{"compound": "Ba3AgNb2O9 (barium silver niobium oxide)", "space_group": "No. 12", "method": "r2SCAN", "remark": "without LO-TO splitting", "top zone-centre optical mode [1/cm]": 803}
{"compound": "Sr2CoMoO6 (strontium cobalt molybdenum oxide)", "space_group": "No. 12", "method": "r2SCAN+U", "remark": "without LO-TO splitting", "top zone-centre optical mode [1/cm]": 804}
{"compound": "Gd(HF)(BF4)2F", "space_group": "No. 11", "method": "r2SCAN", "remark": "has imaginary modes; without LO-TO splitting", "top zone-centre optical mode [1/cm]": 3275}
{"compound": "MgMnP2O7", "space_group": "No. 5", "method": "r2SCAN+U", "remark": "without LO-TO splitting", "top zone-centre optical mode [1/cm]": 1135}
{"compound": "ZnNiMnO4", "space_group": "P4122", "method": "r2SCAN+U", "remark": "without LO-TO splitting", "top zone-centre optical mode [1/cm]": 692}
{"compound": "Ba5Sb2O10", "space_group": "No. 36", "method": "r2SCAN", "remark": "has imaginary modes; without LO-TO splitting", "top zone-centre optical mode [1/cm]": 735}
{"compound": "Ag2CrO2(PO4)", "space_group": "No. 12", "method": "r2SCAN+U", "remark": "has imaginary modes; without LO-TO splitting", "top zone-centre optical mode [1/cm]": 1052}
{"compound": "CaTe2O5", "space_group": "P21/c", "method": "r2SCAN", "remark": "without LO-TO splitting", "top zone-centre optical mode [1/cm]": 796}
{"compound": "Rb2Te2 (rubidium telluride)", "space_group": "No. 189", "method": "r2SCAN+rVV10", "remark": "without LO-TO splitting", "top zone-centre optical mode [1/cm]": 178}
{"compound": "K2Cr2O7", "space_group": "C2/c", "method": "r2SCAN", "remark": "without LO-TO splitting", "top zone-centre optical mode [1/cm]": 1014}
{"compound": "Mg4P6ON12", "space_group": "I-43m", "method": "r2SCAN", "remark": "without LO-TO splitting", "top zone-centre optical mode [1/cm]": 1144}
{"compound": "IrPTe", "space_group": "No. 14", "method": "r2SCAN", "remark": "without LO-TO splitting", "top zone-centre optical mode [1/cm]": 425}
{"compound": "NiSbF5", "space_group": "No. 2", "method": "r2SCAN+U", "remark": "without LO-TO splitting", "top zone-centre optical mode [1/cm]": 533}
{"compound": "L21 Co2FeAl", "method": "r2SCAN", "remark": "without LO-TO splitting", "top zone-centre optical mode [1/cm]": 363}
{"compound": "Sc2SnTe4", "space_group": "C2/m", "method": "r2SCAN+rVV10", "remark": "without LO-TO splitting", "top zone-centre optical mode [1/cm]": 243}
{"compound": "BaAs2P", "space_group": "No. 12", "method": "r2SCAN+rVV10", "remark": "without LO-TO splitting", "top zone-centre optical mode [1/cm]": 427}